compound, case, theory, remark, result
a-InGaO (In:Ga = 1:2), "Ga atom (bonded to 4 O; 2.69 Å from the defect) at interstitial H (charge -1; as H on metal; nearest metals In at 1.8 Å, In at 2.0 Å, Ga at 2.7 Å, Ga at 2.9 Å and Ga at 3.0 Å)", r2SCAN, "not checked against measurements; a learned potential made the glass; usually not the lowest form at this charge; without the cell's charged background, about 0.2 eV higher per unit of positive charge; with the core hole its sign may differ", initial-state Ga 1s binding energy relative to the average for gallium in the defect-free film -0.19 eV; initial-state Ga 1s core-level binding energy shift relative to the same atom in the defect-free structure -0.10 eV
"Si0.5Ge0.5(100)-(2×1), with one H on each dimer atom", "Zn atom (in CH3Zn; bonded to C, and to Ge of the surface) of reacted ZnMe2 (split into CH3Zn (on Ge) and CH3 (on Si)), coverage 0.82 per nm²", PBEsol ΔSCF on r²SCAN+rVV10 geometries, not checked against measurements; one random arrangement of the alloy; other products may be lower, core-level Zn 2p3/2 binding-energy shift (relative to Zn bonded to 2 C in gaseous ZnMe2) -1.48 eV